baddeleyite (zirconia), Cl–N defect pair (Cl_O–N_O), charge +3, spin 1/2, on the O site with 3 Zr at a mean 2.09 Å and the O site with 3 Zr at a mean 2.09 Å, about C1 symmetry, nucleus: Zr with 6 O at 2.07 to 2.34 Å and 1 N at 2.26 Å, 2.26 Å from the atom with the most spin
functional: HSE06
remark: the isotropic part is numerically unsure by about 3 MHz; the isotropic part lacks core polarization
isotropic component of the ⁹¹Zr hyperfine tensor: 6.56 MHz

HfZrO₄ (HZO) in Pc, no. 7, Ta–vacancy defect pair (Ta_Hf–v_O), polar orthorhombic phase, Hf and Zr in alternate (001) planes, charge 0, spin 1/2, on the O site with 2 Hf and 2 Zr at a mean 2.19 Å, about C1 symmetry, nucleus: Zr with 6 O at 2.07 to 2.36 Å, 3.27 Å from the atom with the most spin
functional: r2SCAN on HSE06 geometries
remark: hardly checked against measurements for such a metal; the isotropic part is numerically unsure by about 3 MHz; the isotropic part lacks core polarization; in a test radical the isotropic part was over 25% off the all-electron value
isotropic component of the ⁹¹Zr hyperfine tensor: 12.1 MHz